## NTa in P-62m, vacancy-mediated migration of W, substitutional on the Ta site, paired with V_Ta
PBEsol on r2SCAN geometries results
remark: not checked against measurements; may not be converged with the cell's size
solute–vacancy binding energy (positive = attractive): 0.42 eV

## Al2Cu in I4/mcm, vacancy-mediated migration of Ir, Ir substituting for Al together with an Al vacancy as the initial state, whose lowest-energy solute-vacancy complex places Ir on an Cu site
optB86b-vdW on r2SCAN geometries results
remark: not checked against measurements; a lower, disordered structure isn't counted; the host rearranges differently round the pair and the lone vacancy
solute–vacancy binding energy (positive = attractive): 0.41 eV

## Si3Ti5 in P63/mcm, vacancy-mediated migration of K, substitutional on the Ti site, paired with V_Ti
RPBE on r2SCAN geometries results
remark: not checked against measurements
solute–vacancy binding energy (positive = attractive): 0.49 eV

## CW in P-6m2, vacancy-mediated migration of Ir, substitutional on the C site, paired with V_C
r2SCAN results
remark: not checked against measurements; the host rearranges differently round the pair and the lone vacancy
solute–vacancy binding energy (positive = attractive): 1.44 eV

## Al3Ru2 in I4/mmm, vacancy-mediated migration of vanadium, substitutional on the Al site, paired with V_Al
RPBE on r2SCAN geometries results
remark: not checked against measurements
solute–vacancy binding energy (positive = attractive): 0.25 eV

## MoC in P-6m2, Zn migration by the vacancy mechanism, on C's site, paired with a vacancy of C
optB86b-vdW on r2SCAN geometries results
remark: not checked against measurements
solute–vacancy binding energy (positive = attractive): 0.35 eV

## ScAl in Pm-3m, Zr migration by the vacancy mechanism, on Sc's site, paired with a vacancy of Sc
PBEsol on r2SCAN geometries results
remark: not checked against measurements
solute–vacancy binding energy (positive = attractive): 0.08 eV

## ZrC in Fm-3m, Cr migration by the vacancy mechanism, on Zr's site, paired with a vacancy of Zr
RPBE on r2SCAN geometries results
remark: not checked against measurements
solute–vacancy binding energy (positive = attractive): 1.55 eV